DFT results

## Fe9 O10 in P-1
DFT (r2SCAN) results
remark: not the ground state
average volume per atom: 10.0 Å^3/atom

## SrMg2Hg2 in I4/mmm, +2.4% biaxial strain in the (100) plane
MACE-MPA-0 (machine-learned potential) results
average volume per atom: 27.0 Å^3/atom

## BiSF in Pnma
BEEF-vdW results
average volume per atom: 20.5 Å^3/atom

## Ni3 O4 in Cmmm, +1.5% equibiaxial strain in (001)
DFT (r2SCAN) results
average volume per atom: 9.6 Å^3/atom

## Ga1 N1 Nb3 in Cmcm, -1.6% equibiaxial strain in (001)
DFT (r2SCAN) results
average volume per atom: 14.2 Å^3/atom

## Fe1 Mn1 in P-6m2, P-6m2 ordering, 64% unlike pairs
MACE-MPA-0 (machine-learned potential) results
average volume per atom: 11.1 Å^3/atom

## Mg2 O1 Sc6 in Fm-3m, -1.5% equibiaxial strain in (110)
DFT (r2SCAN) results
average volume per atom: 20.4 Å^3/atom

## Fe2 Ni7 in P-31m
EAM (force field) results
average volume per atom: 11.0 Å^3/atom

## Nb1 Se5 Ta1 in P4/nmm
DFT (LDA) results
average volume per atom: 28.0 Å^3/atom

## Al1 Mo1 Nb2 in Fm-3m
PET-MAD-S 1.6 (machine-learned potential) results
average volume per atom: 16.5 Å^3/atom

## Ge1 Pt1 Si1 Zr2 in I4/m
N12 results
average volume per atom: 16.9 Å^3/atom

## ordered In$_{0.2}$Ga$_{0.8}$P$_{0.8}$Sb$_{0.2}$ in Imm2
DFT (r2SCAN) results
average volume per atom: 22.7 Å^3/atom